Simulation summary

monoclinic Sc2In2P3F3 (C2), uniaxial strain ∥ [010]: -3% / GW (G₀W₀@PBE) / computed smallest direct gap 1.307 eV
CrZr2NbN4 (I-4m2), spins alternating (110) planes / r²SCAN / density of states within about 0.4 eV of the Fermi level 0.398 states/eV per atom / largest spin moment on one atom 2.943 μB